- Zn2Pt5Cu [I4/mmm]: HSE06 hybrid DFT (remark: doubtful: it includes the strain energy of another functional's geometry) formation energy -0.46 eV/atom
- InLiSb [P-3m1, no. 164]: HSE06 hybrid DFT formation energy -0.40 eV/atom